{"compound": "bare, unpassivated (001) surface of the monoclinic polymorph of HfO2", "system": "surface Hf atom (bonded to 6 O, and to F of the adsorbate; 1.0 Å below the adsorbate-free surface's top heavy atom; one of 2 alike) beside intact adsorbed MoF6, coverage 0.95 × 10¹⁴ cm⁻²", "method": "PBEsol ΔSCF on r²SCAN+rVV10 geometries", "remark": "its lab check passed, but had no case like this; the surface is metastable, as it has a lower form; partly dissociated, with a bond stretched by over 18%; at best metastable, as a reacted form is lower; a bond of the surface opens; less sure for a transition metal in a compound", "Hf 4f7/2 binding energy shift relative to the substrate peak [eV]": 0.01}